Calculated properties

Crystal & System & Theory & Remark & Result \\
\hline
gaseous Ti(OtBu)2 & name: bis(tert-butoxo)titanium & ωB97X-D3(BJ) & - & charge on the Ti atom from Hirshfeld population analysis (HPA) 0.45 e; Hirshfeld charge on each tert-butoxo ligand -0.22 e; integrated spin density on the Ti atom (Hirshfeld partitioning) 1.95; Hirshfeld spin population on each tert-butoxo ligand 0.03 \\
gaseous TiCl2(OH)2⁻ & doublet, anion of: dichlorodihydroxotitanium & ωB97X-D3(BJ) & - & charge on the Ti atom from Hirshfeld population analysis (HPA) 0.35 e; Hirshfeld net atomic charge on each chlorine -0.40 e; net charge of each hydroxo group from Hirshfeld population analysis -0.27 e; integrated spin density on the Ti atom (Hirshfeld partitioning) 0.90; Hirshfeld spin population on each Cl atom 0.04; Hirshfeld spin population on each OH ligand 0.01 \\
gaseous TiCl(OH)3⁻ & doublet, anion of: chlorotrihydroxotitanium & ωB97X-D3(BJ) & - & charge on the Ti atom from Hirshfeld population analysis (HPA) 0.38 e; charge on the Cl atom from Hirshfeld population analysis (HPA) -0.43 e; minimum Hirshfeld fragment charge q(OH) of one hydroxo ligand -0.35 e; highest charge on one hydroxyl ligand from Hirshfeld population analysis -0.30 e; integrated spin density on the Ti atom (Hirshfeld partitioning) 0.91; integrated spin density on the Cl atom (Hirshfeld partitioning) 0.04 \\
gaseous TiI3⁺ & singlet, cation of: titanium triiodide & ωB97X-D3(BJ) & - & charge on the Ti atom from Hirshfeld population analysis (HPA) 0.49 e; Hirshfeld net atomic charge on each iodine 0.17 e \\
gaseous Ti(NEtMe)3⁺ & singlet, rearranged, cation of: tris(ethylmethylamido)titanium & ωB97X-D3(BJ) & - & charge on the Ti atom from Hirshfeld population analysis (HPA) 0.52 e \\
gaseous TiCpF2⁻ & triplet, anion of: (cyclopentadienyl)difluorotitanium & ωB97X-D3(BJ) & a ground state's spin is unsure & charge on the Ti atom from Hirshfeld population analysis (HPA) 0.20 e; q$_{Hirshfeld}$(Cp) -0.39 e; Hirshfeld net atomic charge on each fluorine -0.40 e; integrated spin density on the Ti atom (Hirshfeld partitioning) 1.69; Cp spin population (Hirshfeld) 0.24; Hirshfeld spin population on each F atom 0.04 \\
gaseous Ti(SiCl3)Cl3⁻ & doublet, anion of: trichloro(trichlorosilyl)titanium & ωB97X-D3(BJ) & - & charge on the Ti atom from Hirshfeld population analysis (HPA) 0.23 e; Hirshfeld charge on the trichlorosilyl ligand -0.41 e; lowest Hirshfeld charge of any monatomic Cl ligand on the Ti centre -0.29 e; Hirshfeld charge of the most positive terminal Cl attached to the central Ti -0.24 e; integrated spin density on the Ti atom (Hirshfeld partitioning) 0.90; Hirshfeld spin population on the trichlorosilyl ligand 0.03 \\
gaseous Ti(CF3)(OMe)3⁻ & doublet, anion of: trimethoxo(trifluoromethyl)titanium & ωB97X-D3(BJ) & - & charge on the Ti atom from Hirshfeld population analysis (HPA) 0.46 e; net Hirshfeld charge on the CF3 ligand -0.44 e; min. Hirshfeld charge, single OCH3 ligand -0.37 e; maximum methoxo ligand charge (Hirshfeld) -0.32 e; integrated spin density on the Ti atom (Hirshfeld partitioning) 0.89; sum of Hirshfeld atomic spin populations over the trifluoromethyl ligand 0.04 \\
gaseous TiCl2I⁺ & singlet, cation of: dichloroiodotitanium & ωB97X-D3(BJ) & - & charge on the Ti atom from Hirshfeld population analysis (HPA) 0.69 e; Hirshfeld net atomic charge on each chlorine 0.04 e; charge on the I atom from Hirshfeld population analysis (HPA) 0.23 e \\
gaseous TiCl3(NEtMe) & name: trichloro(ethylmethylamido)titanium & ωB97X-D3(BJ) & - & charge on the Ti atom from Hirshfeld population analysis (HPA) 0.43 e; lowest Hirshfeld partial charge on any Cl atom -0.18 e; most positive Hirshfeld charge on a single Cl atom -0.15 e; Hirshfeld charge on the NEtMe ligand 0.08 e \\
gaseous TiCl2(OEt)⁻ & triplet, anion of: dichloro(ethoxo)titanium & ωB97X-D3(BJ) & - & charge on the Ti atom from Hirshfeld population analysis (HPA) 0.18 e; Hirshfeld net atomic charge on each chlorine -0.42 e; Hirshfeld charge of the OEt ligand -0.34 e; integrated spin density on the Ti atom (Hirshfeld partitioning) 1.87; Hirshfeld spin population on each Cl atom 0.05; Hirshfeld ρ$_{spin}$(OEt) 0.03 \\
gaseous TiCl2(OMe)2⁺ & doublet, cation of: dichlorodimethoxotitanium & ωB97X-D3(BJ) & - & charge on the Ti atom from Hirshfeld population analysis (HPA) 0.62 e; Hirshfeld net atomic charge on each chlorine -0.06 e; min. Hirshfeld charge, single OCH3 ligand 0.08 e; maximum methoxo ligand charge (Hirshfeld) 0.40 e; integrated spin density on the Ti atom (Hirshfeld partitioning) -0.01; Hirshfeld spin population on each Cl atom 0.00 \\
gaseous TiF4(PMe3)⁺ & doublet, in loosely held pieces, cation of: tetrafluoro(trimethylphosphine)titanium & ωB97X-D3(BJ) & - & charge on the Ti atom from Hirshfeld population analysis (HPA) 0.78 e; lowest Hirshfeld partial charge on any F atom -0.26 e; most positive Hirshfeld charge on a single F atom -0.05 e; integrated spin density on the Ti atom (Hirshfeld partitioning) 0.98; lowest Hirshfeld atomic spin density among the F atoms 0.00; highest F Hirshfeld spin population 0.01 \\
gaseous TiF4(OMe2)⁺ & doublet, in loosely held pieces, cation of: (dimethyl ether)tetrafluorotitanium & ωB97X-D3(BJ) & - & charge on the Ti atom from Hirshfeld population analysis (HPA) 0.87 e; lowest Hirshfeld partial charge on any F atom -0.23 e; most positive Hirshfeld charge on a single F atom -0.18 e; integrated spin density on the Ti atom (Hirshfeld partitioning) 0.00; Hirshfeld spin population on each F atom 0.00 \\
gaseous TiCp(OH)3 & name: (cyclopentadienyl)trihydroxotitanium & ωB97X-D3(BJ) & - & charge on the Ti atom from Hirshfeld population analysis (HPA) 0.53 e; q$_{Hirshfeld}$(Cp) 0.05 e; minimum Hirshfeld fragment charge q(OH) of one hydroxo ligand -0.21 e; highest charge on one hydroxyl ligand from Hirshfeld population analysis -0.19 e \\
gaseous TiCl3(OSiMe3)⁺ & doublet, cation of: trichloro(trimethylsiloxo)titanium & ωB97X-D3(BJ) & - & charge on the Ti atom from Hirshfeld population analysis (HPA) 0.53 e; lowest Hirshfeld partial charge on any Cl atom -0.09 e; most positive Hirshfeld charge on a single Cl atom -0.05 e; Hirshfeld charge on the trimethylsiloxo ligand 0.68 e; integrated spin density on the Ti atom (Hirshfeld partitioning) 0.00; Hirshfeld spin population on each Cl atom 0.00 \\